Benchmark for LuCl3 (C2/m)

### Formation energy
| source | value | notes |
|---|---|---|
| PBE+D3(BJ) | -2.366 eV/atom | calculated |
| r2SCAN | -2.568 eV/atom | calculated |
| rev-vdW-DF2 | -2.406 eV/atom | calculated |
| r2SCAN+rVV10 | -2.621 eV/atom | calculated |
| expt. | -226 kcal/mol, or -2.45 eV/atom | formation enthalpy, 298 K, critical evaluation of experiments |
| expt. | -227.8 kcal/mol, or -2.47 eV/atom | formation enthalpy, 298 K, solution calorimetry |
| expt. | -925.9 kJ/mol, or -2.399 eV/atom | formation enthalpy |

### Density
| source | value | notes |
|---|---|---|
| r2SCAN | 3.86 g/cm³ | calculated |
| r2SCAN+rVV10 | 4.14 g/cm³ | calculated |
| rev-vdW-DF2 | 4.08 g/cm³ | calculated |
| PBE+D3(BJ) | 4.059 g/cm³ | calculated |
| expt. | 3.98 g/cm³ | - |